crystal & space group & case & method & longest Hf–neighbour distance in the first coordination sphere [Å] & volume change [%] \\
\hline
orthorhombic hafnium tantalum silicide (HfTa3Si4) & Pmm2, #25 & 7.5 GPa & PBE & 2.930 & -4.272 \\